DFT results

| Formula | Space group | Case | Functional | Remark | Total magnetic moment of the cell with one extra H atom relative to the pristine cell [μB] |
|---|---|---|---|---|---|
| cubic TbYPt6 | Fm-3m | hydrogen at an interstitial site | r2SCAN+rVV10 | 4f moments left out | 0.00 |
| Ti7TaC8 | Fm-3m | interstitial H | r2SCAN | - | 0.00 |
| cubic Lu4SbAs3 | Pm-3m | hydrogen at an interstitial site | r2SCAN+rVV10 | - | 0.00 |
| Y5Pd2Cu2 | I4/mmm | interstitial H | r2SCAN | - | -0.91 |
| Mg7In2 | P-31m | interstitial H | r2SCAN | - | 0.00 |
| tetragonal TiNbC2 | I41/amd | hydrogen at an interstitial site | r2SCAN | - | 0.00 |
| α-WB | I41/amd | interstitial H | revTPSS | - | 0.00 |
| hexagonal Ti4NbN5 | P63/mmc | hydrogen at an interstitial site | r2SCAN | - | 0.00 |
| hexagonal BaPd | P63/mmc | hydrogen at an interstitial site | r2SCAN | - | 1.12 |
| cubic Ni7CuSi16 | Fm-3m | hydrogen at an interstitial site | r2SCAN | - | 0.00 |
| rhombohedral Cu3Si2 | R-3m | hydrogen at an interstitial site | r2SCAN | - | 0.00 |
| orthorhombic chromium monoboride | Pnma | hydrogen at an interstitial site | r2SCAN | - | 0.28 |